| formula | symmetry | case | functional | remark | result |
|---|---|---|---|---|---|
| SiMe3(OH) adsorbed on Ru(0001), with a full layer of H in fcc hollows | - | 0.99 intact molecules per nm² | r2SCAN+rVV10 | - | Bader net charge on the adsorbed molecule or its fragments -0.01 e; work function change upon adsorption -0.40 eV |
| monoclinic InGaZnO4 | #10 | nearest-neighbor Va(O)–Va(Ga) pair, cation-ordered structure, O site coordinated by 2 Ga + 2 Zn, average distance 1.99 Å, total magnetic moment 1 μB for q = +2 and 2 μB for q = +1, metastable configuration for q = +2 | HISS | may be a broken-symmetry spin state; one charge is never the lowest (negative U); such values missed their lab check | Franck–Condon shift dFC in charge state +2, from the geometry of charge state +1 1.20 eV; Huang–Rhys factor for lattice relaxation after the charge-state change +1 → +2, evaluated in charge state +2 37; effective phonon energy ħΩ in charge state +2, along the +2/+1 configuration coordinate 28 meV; Franck–Condon shift dFC in charge state +1, from the geometry of charge state +2 1.28 eV; Huang–Rhys factor for lattice relaxation after the charge-state change +2 → +1, evaluated in charge state +1 36; effective phonon energy ħΩ in charge state +1, along the +2/+1 configuration coordinate 32 meV |
| Si3Ge (P-4m2) with Ga on 4.17% of the Si sites (1.5×10²¹ cm⁻³) | - | ordered alloy, periodic array of neutral dopants, site beside 2 Si and 2 Ge, at the undoped r2SCAN lattice, site symmetry mm2, no spin-orbit coupling | LAK on r2SCAN geometries | not checked against measurements; another form is close in energy, and other methods may prefer it | M_rms·V_cell for dopant scattering of holes (q = 0.81 Å⁻¹, states 0.34 eV from Ev) 120 eV Å³ |
| a-Ga2O3 with interstitial H | - | mean across sites | HSE06 + transition-state theory with r2SCAN prefactors | a learned potential made the glass; not checked against measurements | log10 of the proton hop rate (s⁻¹) to another O, lowest-barrier hop, charge state +1, 100 °C 4.6; log10 of the proton hop rate (s⁻¹) to another O, lowest-barrier hop, charge state +1, 250 °C 7.0; log10 of the proton hop rate (s⁻¹) to another O, lowest-barrier hop, charge state +1, 400 °C 8.4 |
| reaction TaBr5(g) + 9 SiH2I2(g) → TaSi2(s) + 9/2 SiI4(g) + 5/2 SiBr2(g) + 9 H2(g) | - | - | RPBE//rev-vdW-DF2 | this method missed its lab check, putting depositions too far uphill | E_elec(products) − E_elec(reactants) 2.61 eV; ΔG_rxn (200 °C, each gas at 1 bar) -0.46 eV; ΔG_rxn (300 °C, each gas at 1 bar) -1.02 eV; ΔG_rxn (400 °C, each gas at 1 bar) -1.59 eV |
| thermal atomic layer deposition of NiAl on the Al/Ni-terminated NiAl(110) surface using Ni(Me-amd)2 followed by Al(C2H5)3 | - | doses: 10 Pa for 2 s then 100 Pa for 10 s, with 5 s purges, Me-amd: N,N'-dimethylacetamidinate | a mean-field microkinetic model on r2SCAN+rVV10//rev-vdW-DF2 (worse than guessing on published processes) | this model missed its lab check; growth from the precursor alone may be false; the precursor already loosens a ligand as it lands; the model has no sink for the precursor's carbon, so any that stays limits growth; self-limited growth, off the film's composition, with solid C favoured; the cycles swing, perhaps falsely, and their mean is taken | net Al loading per cycle at T = 200 °C 0.00 atoms/nm²; net Ni loading per cycle at T = 200 °C 1.2 atoms/nm² |
| rutile TiO2 with 2 Al for Ti and 1 O vacancy in 16 formula units | - | lowest arrangement found, (101) film clamped to the lattice of MoO2, space group P1, the ideal rutile cell's axes, single domain at 0 K and fixed strain | LDA | the same calculation in r2SCAN+rVV10 missed its lab check; the rutile cell can't hold a distortion that may lower it; for one orientation of the dopants; the cell is polar, so this may be a frozen ferroelectric's response; undoped rutile TiO2 comes out much too soft | mean zero-frequency dielectric permittivity ε(0) 114; static relative permittivity along the film normal 110; total (electronic + ionic) dielectric constant along a 95.8; static dielectric tensor component εbb 118; c-axis static dielectric constant 130 |
| bare α-Al2O3(0001) | - | surface O atom (bonded to 2 Al, and to Si of the adsorbate; 0.3 Å above the adsorbate-free surface's top heavy atom) beside reacted SiH3(NEt2) (split into C4H12NSi (on Al and O) and H (on Al)), coverage 0.73 per nm² | HSE06 ΔSCF on r2SCAN+rVV10 geometries | its lab check passed, but had no case like this; other products may be lower | EB(O 1s) (adsorbate-free surface E_vac = 0, calibrated to one experimental line) 536.82 eV; oxygen 1s core-electron binding energy shift (ΔCEBE) from the same level in the substrate 1.58 eV |
| Mo(321) slab with adsorbed atomic F | - | - | optB88-vdW//rev-vdW-DF2 | the same calculation in rev-vdW-DF2 missed its lab check | binding energy to the surface (negative if bound) -5.79 eV; energy of formation from HF(g) and H2(g) -2.00 eV |
| amorphous In-Ga-Zn oxide (In:Ga:Zn = 1:3:2) | - | O atom (bonded to 1 In, 1 Ga and 1 Zn; 3.19 Å from the defect) at an O vacancy (charge 0; the missing O was bonded to 2 Ga and 1 Zn; nearest metals Ga at 1.5 Å, Ga at 1.8 Å, Zn at 2.7 Å, Ga at 3.4 Å and Zn at 3.5 Å) | r2SCAN | not checked against measurements; a learned potential made the glass; with the core hole its sign may differ | O 1s XPS binding energy shift (initial-state approximation) referenced to the mean of all O sites in the defect-free film -0.04 eV; initial-state contribution to the O 1s binding energy shift, referenced to the same atom with no defect present 0.09 eV |
| a-SiCN:H (21 at.% H, Si46N32C26H28) | - | reaction Si-C + HF → Si-F + H-C of one molecule with one Si-C bond, for cleavage of one typical Si–C bond of length 1.88 Å, Si center bound to 4 C, departing C bound to 1 H and 3 Si, angles at C of 92°, 113° and 137° to the bond | PBE0-D3(BJ) on r2SCAN+rVV10 geometries | the glass is a bond-switching model; this glass's gap and easiest reactions may be those of defects; the highest of 2 saddles | calculated Eg(Γ) at the transition state 4.58 eV |
| a-Ga-Zn-O (cation ratio Ga:Zn = 1:1) | - | O atom (bonded to 2 Ga and 1 Zn; 3.60 Å from the defect) at interstitial H (charge +1; as a hydroxyl; nearest metals Ga at 2.4 Å, Ga at 2.4 Å, Ga at 2.9 Å, Ga at 3.1 Å and Ga at 3.7 Å) | r2SCAN | not checked against measurements; a learned potential made the glass; without the cell's charged background, about 0.2 eV higher per unit of positive charge; with the core hole its sign may differ | O 1s XPS binding energy shift (initial-state approximation) referenced to the mean of all O sites in the defect-free film 0.32 eV; initial-state contribution to the O 1s binding energy shift, referenced to the same atom with no defect present 0.10 eV |
| the second transition state in the aqueous cleavage of the Si-O bond of Si(OSiH3)2Cl-OSiH3 (a cluster model of SiO2) by H3PO4 | - | 3 further explicit waters, etchant at 1 mol/L, associative path; at this point: Si-O breaks and H transfer | ωB97M-V/SMD//B3LYP-D4 | - | Wiberg bond index (WBI) for the Si-O bond to the departing group 0.43; IAO net charge q(Si) of the central atom 1.76 e; IAO charge q(O) of the leaving atom -0.90 e |
| cubic Pt | #225 | one boron atom captured by a single vacancy, B coordinated by 5 Pt | r2SCAN | run without spin, though r2SCAN would give the crystal moments | q_Bader(B) 0.74 e; B Bader volume 5.8 Å3 |
| gas-phase silylation Rh(C2H4)2(acac) + SiH4 → Rh(C2H4)2(SiH3) + Hacac | - | Hacac: acetylacetone (enol), acac: acetylacetonate | ωB97X-D3(BJ) | - | ΔrS(298 K, 1 bar) 59.6 J/(mol K); ZPE contribution to the enthalpy of reaction 4.3 kJ mol⁻¹ |
| a-In-Zn-O (cation ratio In:Zn = 1:3) | - | O atom (bonded to 1 In and 3 Zn; 3.67 Å from the defect) at interstitial H (charge -1; as a hydroxyl; nearest metals In at 2.4 Å, Zn at 2.5 Å, Zn at 2.6 Å, Zn at 2.8 Å and Zn at 2.9 Å) | LAK on r2SCAN geometries | such values missed their lab check; a learned potential made the glass; it may ionize in a larger cell; metals trap two of the electrons, and in HSE06 such forms are almost never as stable as charge +1; includes a lasting rearrangement of the glass | ¹⁷O quadrupolar coupling constant C_Q 2.61 MHz |
| zincblende SiGe | - | point defect Fe(i), an ordered alloy, charge +1, spin 3/2, about C3v symmetry, nucleus: Si with 4 Ge at 2.40 Å, 4.58 Å from the atom with the most spin, mean of 6 alike | HSE06 | the isotropic part lacks core polarization | A_iso(²⁹Si) -1.64 MHz; axial spin-dipolar term b of the ²⁹Si A-tensor (A∥ = a_iso + 2b) -0.28 MHz |
| isolated system of one neutral germanium atom and one neutral rhodium atom | - | lowest electronic state found, positive when Rh carries the partial positive charge | scalar-relativistic r2SCAN | - | dipole at 1.3 Å internuclear separation -1.56 D; dipole at 1.4 Å internuclear separation -1.08 D; dipole at 1.5 Å internuclear separation -0.62 D; dipole at 1.6 Å internuclear separation -0.23 D; dipole at 1.8 Å internuclear separation 0.24 D; dipole at 2 Å internuclear separation 0.43 D |
| clean TiN(100) | - | reaction CF3COOH → O2CCF3* + H* (with the H going to the surface's N), 1.16 nm² supercell, gas pressure 10 Pa | transition-state theory on optB88-vdW//r2SCAN+rVV10 | r2SCAN+rVV10 missed its lab check on sticking probabilities; no saddle was found; the product can fall back, so it assumes a further step that takes 1 s | lg(r_net / s⁻¹) per site, competing pathways excluded, T = 150 °C 4.4; lg(r_net / s⁻¹) per site, competing pathways excluded, T = 250 °C 4.0; lg(r_net / s⁻¹) per site, competing pathways excluded, T = 350 °C 1.3; lg(r_net / s⁻¹) per site, competing pathways excluded, T = 450 °C -0.7 |
| barium-doped ZrO2 in the polar Pca2_1 phase, Ba on 3.12% of cation sites with compensating V_O on 1.56% of O sites | - | (001) film with εxx = εyy = -1% in the film plane, one quasirandom Zr31BaO63 supercell, monodomain, index 1 for the long axis, index 3 for the polarization direction relative to fluorite | r2SCAN+rVV10 | - | frozen-ion piezoelectric stress coefficient e33 0.63 C/m²; e33 (internal-strain contribution) -1.96 C/m²; clamped-ion elastic modulus C33 414 GPa |
| amorphous Al2SiO5 network | - | reaction Al-O + H2O → Al-OH + H-O of one molecule with one Al-O bond, precursor complex for attack at the Al of one AlO4 unit, on a typical 1.81 Å bond whose leaving O is shared by 3 Al at 110° and 115° to it | r2SCAN+rVV10 | a learned potential made the glass; other bonds change too | internuclear distance r between the attacked aluminum and the leaving oxygen 1.82 Å; distance between the attacked Al and the O of the molecule 4.48 Å; O(molecule)–H(transferred) distance 0.97 Å; distance between the leaving-group oxygen and the transferring hydrogen 3.91 Å |
| ZrO2 in the polar orthorhombic Pca2_1 structure with Al replacing 6.25% and Ga replacing 6.25% of the cations, charge-balanced by vacancies on 3.12% of the O sites | - | fully relaxed, one Zr28Al2Ga2O62 SQS, uniform shift-across (SA) switching path through Pbcm, O passing through the cation planes | r2SCAN+rVV10 | not checked against measurements; the polar phase is strongly distorted; includes an atom's hop to another site | energy barrier for polarization reversal 139.3 meV per formula unit; energy of the switched state relative to the initial state, with the dopant sites unchanged 24.5 meV per formula unit; Ps = ΔP/2 along the c axis 78.6 μC/cm2 |
| the gas-phase dissociative ionization e⁻ + Mo(C4H6) → Mo + 1,3-C4H6⁺ + 2 e⁻ | - | ligand: butadiene | ωB97M-V//ωB97X-D3(BJ) | not checked against measurements; a ground state's spin is unsure | thermodynamic threshold energy at 0 K 9.92 eV |
| unsupported (100) nanosheet comprising 6 cationic layers of antipolar Pbca-ZrO2 | - | H2O adsorbed on both surfaces at 2 per 27 Å² each, indexed to lattice parameters 10.1, 5.3 and 5.1 Å | r2SCAN+rVV10 | not checked against measurements | surface stress along the 5.08 Å cell edge (tensile positive) -1.01 N/m; surface stress f⊥ (perpendicular to the 5.08 Å cell edge, positive for tension) -1.88 N/m; magnitude of the surface shear stress along the 5.08 Å cell edge 0.00 N/m |
| oxygen vacancy near the Al2O3/GaN(0001) interface | - | 3.6 Å into amorphous Al2O3 from interface 1 (Ga face, (0001), of GaN), site bonded to 3 Al | HISS | one site in one model; shallow levels aren't counted; a lower structure may be missing | q(EF = E_VBM), GaN 2 e; equilibrium charge state with EF at the conduction band edge of GaN 0.00 e |
| gaseous Ni(NMe2)2⁺ | - | doublet, cation of: bis(dimethylamido)nickel | ωB97X-D3(BJ) | a ground state's spin is unsure | shortest central atom–ligand distance d(Ni–N) 1.807 Å; longest Ni(center)–N(ligand) distance 1.865 Å; N–Ni–N valence angle 180 deg |
| a-Ga-Zn-O (cation ratio Ga:Zn = 1:2) | - | O atom (bonded to 1 Ga and 2 Zn; 2.89 Å from the defect) at an O vacancy holding one H (charge +1; as H on metal; the missing O was bonded to 2 Ga and 1 Zn; nearest metals Ga at 1.8 Å, Zn at 1.9 Å, Zn at 2.5 Å, Ga at 3.2 Å and Zn at 3.6 Å) | HSE06 on r2SCAN geometries | such values missed their lab check; a learned potential made the glass; includes a lasting rearrangement of the glass | ¹⁷O quadrupolar coupling constant C_Q 5.28 MHz |
| gas-phase reaction Ge(mmp)2 → Ge(mmp) + mmp | - | mmp: 1-methoxy-2-methyl-2-propoxo | a collision-limit estimate on r2SCAN-D4//PBE0-D3(BJ) | not checked against measurements | upper bound on log10(k∞/s⁻¹) at 200 °C -19.9; upper bound on log10(k∞/s⁻¹) at 300 °C -12.7; upper bound on log10(k∞/s⁻¹) at 400 °C -7.6 |
| α-cristobalite SiO2(101) with 4.9 Q³ silanols/nm² | - | surface O atom (bonded to Si, and to Mg of the adsorbate; accepting an H bond from N; level with the adsorbate-free surface's top heavy atom; one of 2 alike) beside reacted bis(N,N'-diisopropylacetamidinato)magnesium (turned into C16H36MgN4 (with H2 from the slab, on O)), adsorbate coverage of 0.61 per nm² | r2SCAN+rVV10 | other products may be lower | interatomic distance between bonded O and Si atoms 1.58 Å; oxygen–magnesium bond distance to the adsorbate 1.91 Å; r(H···A) as hydrogen-bond acceptor from N–H 1.63 Å |
| amorphous WO3 with 4.1 OH/nm² (model of the native oxide on W) | - | full inhibitor layer of aniline (bound by aniline + OH* → C6H6N* + H2O), surface cell area 1.46 nm², 2.7 molecules nm⁻² | HSE06-D3(BJ)//r2SCAN+rVV10 | r2SCAN+rVV10 missed its lab check on layers' densities and losses; one patch of a glass that a learned potential made; this layer may not form | reaction energy per molecule, averaged over the layer -0.10 eV; reaction energy for refilling the vacancy left by the most weakly bound molecule 0.02 eV |
| cubic CoSi | #198 | point defect Sb(Co) | LAK + defect scattering theory | not checked against measurements; only the initial slope, as a whole at.% may add far less; may not be converged with the cell's size | specific residual resistivity (dilute limit) 5380 μΩ cm per at.% |
| Al-doped rutile TiO2 with 2 Al replacing Ti and 1 O vacancy per 16 formula units | - | lowest arrangement found, (100) film at -1% biaxial strain, space group Cm, the ideal rutile cell's axes | PBEsol on r2SCAN+rVV10 geometries | not checked against measurements; the rutile cell can't hold a distortion that may lower it | average a-axis dynamical effective charge of aluminum 3.94 e; mean aluminum dynamical effective charge along the b axis 3.87 e; average c-axis Born charge of aluminum 3.46 e; average a-axis dynamical effective charge of titanium 5.55 e; mean titanium dynamical effective charge along the b axis 5.39 e; average c-axis Born charge of titanium 7.12 e |